monoclinic Co<sub>4</sub>MoNb (C2/m) / DFT-r2SCAN / mean distance from the Co site to its 8 nearest neighbours: 2.578 Å